Computed values

an isolated Mn adatom on monolayer WS<sub>2</sub> under 1.5% biaxial tensile strain was studied in r2SCAN+rVV10 (remark: functionals disagree on its spin), where its distance to the closest S atom at the transition state for the easiest surface hop equals 2.57 Å, its h<sub>TS</sub> of the easiest hop (zero at the clean surface's outermost atom) equals 2.03 Å, its net atomic charge from Bader analysis at the saddle of the easiest hop equals 0.61 e and its size of the adatom's Hirshfeld spin moment at the activated state of the easiest hop equals 5.30 μB.